{"compound": "unsupported (111) nanosheet comprising 6 cationic layers of orthorhombic Pca21-HfO2", "system": "polar axis c, with 1 × (OH⁻ added on the positive face and H⁺ added on the negative face), doped with 2 N for O and 1 O vacancy per 45 Å² cell, dopants in the outermost cation layer at the polarization's positive face", "method": "r²SCAN+rVV10", "remark": "this method missed its lab check; includes a lasting rearrangement of the host; the doped film is only metastable with the dopants in the middle", "dopant segregation energy ΔE_seg from the middle of the film (negative when favoured) [eV per N]": -1.194}